First-principles data

Task: estimate the BLYP result for the Pt3Au2Ag (010) surface (#38) (6.9 Å slab).
Answer: electronic DOS in a window of about ±0.2 eV centered on the Fermi energy 0.658 states/eV per atom

Q: What does DFT-PBE give for the (10-10) surface of CrMnSe2 (P-3m1) (13.2 Å film) (remark: not the ground state)?
A: The electronic DOS in a window of about ±0.2 eV centered on the Fermi energy is 0.557 states/eV per atom, the near-E_F spin polarization is 1.19 % and the largest atomic spin magnetic moment is 4.001 μ_B.

Task: estimate the DFT-PBE result for HfVSi4 (#38).
Answer: electronic DOS in a window of about ±0.2 eV centered on the Fermi energy 0.608 states/eV per atom

Task: estimate the DFT (LDA) result for Si2CGe (#156).
Answer: electronic DOS in a window of about ±0.2 eV centered on the Fermi energy 0.238 states/eV per atom